Relaxed structures from a DFT study of O2 adsorbed on α-quartz SiO2(0001) with 9.7 F per nm²

They can include metastable forms and reference structures, such as a clean host or a free molecule. Learned potentials proposed many of the starting structures, and made any amorphous part.

A slab (F14H14O72Si35, net moment 2 μB), relaxed in r2SCAN+rVV10 with the first 56 atoms held:
135
Lattice="12.8783 0 0 -6.4392 11.153 0 0 0 27" pbc="T T F"
O 4.898 0.035 5
H 0.004 0.703 5.009
O 0.299 1.628 5
H 8.283 2.296 5.009
O 8.578 3.221 5
H 3.683 3.89 5.009
O 3.978 4.815 5
H -0.916 5.483 5.009
O -0.621 6.408 5
H 7.363 7.076 5.009
O 7.658 8.001 5
H 2.764 8.669 5.009
O 3.058 9.595 5
H -1.836 10.263 5.009
H 6.634 0.006 5.192
H 2.035 1.599 5.192
H 10.314 3.192 5.192
H 5.714 4.786 5.192
H 1.115 6.379 5.192
H -3.485 7.972 5.192
H 4.794 9.565 5.192
O 7.541 0.274 5.441
O 2.942 1.867 5.441
O -1.658 3.46 5.441
O 6.621 5.053 5.441
O 2.022 6.647 5.441
O -2.578 8.24 5.441
O 5.701 9.833 5.441
Si 4.106 0.968 6.098
Si -0.493 2.562 6.098
Si 7.786 4.155 6.098
Si 3.187 5.748 6.098
Si -1.413 7.341 6.098
Si 6.866 8.935 6.098
Si 2.267 10.528 6.098
O 9.677 0.513 6.697
O 5.077 2.107 6.697
O 0.478 3.7 6.697
O 8.757 5.293 6.697
O 4.157 6.887 6.697
O -0.442 8.48 6.697
O -5.042 10.073 6.697
O -0.869 1.538 7.291
O 7.41 3.131 7.291
O 2.81 4.724 7.291
O -1.789 6.317 7.291
O 6.49 7.911 7.291
O 1.891 9.504 7.291
O -2.709 11.097 7.291
Si 10.744 0.739 7.89
Si 6.144 2.333 7.89
Si 1.545 3.926 7.89
Si -3.054 5.519 7.89
Si 5.224 7.113 7.89
Si 0.625 8.706 7.89
Si -3.974 10.299 7.89
O 6.64 0.921 8.49
O 2.04 2.514 8.489
O 10.321 4.107 8.489
O 5.72 5.701 8.49
O 1.12 7.294 8.491
O -3.479 8.887 8.491
O 4.801 10.481 8.49
O 10.046 1.575 9.086
O 5.446 3.169 9.086
O 0.846 4.762 9.086
O 9.127 6.354 9.086
O 4.525 7.948 9.085
O -0.073 9.543 9.086
O -4.672 11.135 9.086
Si 1.715 1.478 9.687
Si 9.995 3.071 9.686
Si 5.394 4.664 9.686
Si 0.794 6.257 9.687
Si -3.806 7.85 9.687
Si 4.474 9.444 9.686
Si -0.125 11.038 9.687
O 4.849 0.151 10.303
O 0.25 1.742 10.303
O 8.529 3.337 10.3
O 3.928 4.929 10.302
O -0.672 6.523 10.303
O 7.605 8.112 10.299
O 3.007 9.709 10.301
O 7.403 0.077 10.865
O 2.805 1.674 10.864
O -1.795 3.263 10.866
O 6.483 4.857 10.865
O 1.883 6.45 10.866
O -2.718 8.043 10.867
O 5.562 9.634 10.866
Si 4.11 0.967 11.49
Si -0.487 2.558 11.489
Si 7.792 4.153 11.487
Si 3.191 5.746 11.488
Si -1.409 7.339 11.489
Si 6.871 8.929 11.486
Si 2.272 10.526 11.488
O 9.687 0.505 12.096
O 5.086 2.098 12.101
O 0.489 3.69 12.098
O 8.767 5.286 12.095
O 4.166 6.879 12.096
O -0.434 8.472 12.097
O -5.03 10.06 12.09
O -0.869 1.548 12.687
O 7.412 3.141 12.683
O 2.811 4.736 12.687
O -1.79 6.33 12.688
O 6.491 7.919 12.685
O 1.891 9.514 12.685
O -2.714 11.108 12.684
Si 10.808 0.65 13.243
Si 6.213 2.242 13.243
Si 1.611 3.837 13.244
Si -2.991 5.431 13.243
Si 5.288 7.023 13.243
Si 0.69 8.615 13.241
Si -3.918 10.216 13.245
F 6.785 0.83 13.634
F 2.181 2.425 13.639
F 10.455 4.019 13.638
F 5.854 5.609 13.637
F 1.258 7.202 13.634
F 4.936 10.39 13.638
F -3.349 8.808 13.656
F 10.181 1.276 14.53
F 5.595 2.869 14.534
F 0.984 4.462 14.53
F 9.259 6.057 14.529
F 4.663 7.649 14.529
F 0.067 9.239 14.531
F -4.564 10.851 14.517
O 4.573 0.199 15.699
O 5.525 0.266 16.435

A slab (F14H14O72Si35, net moment 2 μB), relaxed in r2SCAN+rVV10 with the first 56 atoms held:
135
Lattice="12.8783 0 0 -6.4392 11.153 0 0 0 27" pbc="T T F"
O 4.898 0.035 5
H 0.004 0.703 5.009
O 0.299 1.628 5
H 8.283 2.296 5.009
O 8.578 3.221 5
H 3.683 3.89 5.009
O 3.978 4.815 5
H -0.916 5.483 5.009
O -0.621 6.408 5
H 7.363 7.076 5.009
O 7.658 8.001 5
H 2.764 8.669 5.009
O 3.058 9.595 5
H -1.836 10.263 5.009
H 6.634 0.006 5.192
H 2.035 1.599 5.192
H 10.314 3.192 5.192
H 5.714 4.786 5.192
H 1.115 6.379 5.192
H -3.485 7.972 5.192
H 4.794 9.565 5.192
O 7.541 0.274 5.441
O 2.942 1.867 5.441
O -1.658 3.46 5.441
O 6.621 5.053 5.441
O 2.022 6.647 5.441
O -2.578 8.24 5.441
O 5.701 9.833 5.441
Si 4.106 0.968 6.098
Si -0.493 2.562 6.098
Si 7.786 4.155 6.098
Si 3.187 5.748 6.098
Si -1.413 7.341 6.098
Si 6.866 8.935 6.098
Si 2.267 10.528 6.098
O 9.677 0.513 6.697
O 5.077 2.107 6.697
O 0.478 3.7 6.697
O 8.757 5.293 6.697
O 4.157 6.887 6.697
O -0.442 8.48 6.697
O -5.042 10.073 6.697
O -0.869 1.538 7.291
O 7.41 3.131 7.291
O 2.81 4.724 7.291
O -1.789 6.317 7.291
O 6.49 7.911 7.291
O 1.891 9.504 7.291
O -2.709 11.097 7.291
Si 10.744 0.739 7.89
Si 6.144 2.333 7.89
Si 1.545 3.926 7.89
Si -3.054 5.519 7.89
Si 5.224 7.113 7.89
Si 0.625 8.706 7.89
Si -3.974 10.299 7.89
O 6.642 0.922 8.489
O 2.041 2.515 8.491
O 10.319 4.107 8.491
O 5.72 5.702 8.491
O 1.121 7.293 8.487
O -3.481 8.887 8.492
O 4.802 10.482 8.492
O 10.044 1.576 9.085
O 5.447 3.168 9.086
O 0.844 4.761 9.084
O 9.126 6.355 9.086
O 4.526 7.949 9.085
O -0.072 9.542 9.086
O -4.672 11.135 9.085
Si 1.715 1.477 9.687
Si 9.993 3.071 9.687
Si 5.393 4.664 9.687
Si 0.792 6.257 9.683
Si -3.806 7.85 9.689
Si 4.476 9.444 9.689
Si -0.123 11.038 9.686
O 4.85 0.151 10.299
O 0.249 1.742 10.302
O 8.528 3.337 10.305
O 3.924 4.926 10.297
O -0.675 6.524 10.295
O 7.608 8.113 10.309
O 3.01 9.709 10.304
O 7.405 0.078 10.866
O 2.804 1.669 10.866
O -1.795 3.263 10.865
O 6.48 4.857 10.868
O 1.879 6.448 10.863
O -2.717 8.044 10.867
O 5.564 9.635 10.868
Si 4.113 0.965 11.487
Si -0.487 2.56 11.489
Si 7.789 4.154 11.49
Si 3.189 5.745 11.482
Si -1.407 7.339 11.485
Si 6.87 8.929 11.496
Si 2.273 10.526 11.49
O 9.688 0.504 12.099
O 5.086 2.099 12.096
O 0.489 3.693 12.095
O 8.764 5.287 12.1
O 4.165 6.881 12.08
O -0.43 8.47 12.094
O -5.034 10.06 12.107
O -0.868 1.551 12.688
O 7.408 3.144 12.689
O 2.811 4.739 12.685
O -1.784 6.324 12.681
O 6.484 7.919 12.693
O 1.891 9.516 12.687
O -2.705 11.104 12.681
Si 10.81 0.651 13.245
Si 6.207 2.245 13.244
Si 1.611 3.84 13.242
Si -2.986 5.428 13.24
Si 5.271 7.031 13.241
Si 0.69 8.616 13.242
Si -3.907 10.211 13.248
F 6.776 0.832 13.639
F 2.18 2.427 13.636
F 10.457 4.013 13.632
F 1.259 7.204 13.637
F -3.337 8.8 13.646
F 4.942 10.393 13.641
F 5.828 5.619 13.653
F 10.183 1.277 14.531
F 5.579 2.87 14.531
F 0.984 4.465 14.528
F 9.278 6.056 14.532
F 4.619 7.671 14.508
F 0.06 9.241 14.528
F -4.523 10.853 14.531
O 7.428 8.362 15.85
O 7.089 7.237 16.123
